Computed values

Task: estimate the rVV10 result for triclinic Sn6H16O4P2 [P-1].
Answer: E_f -0.20 eV per atom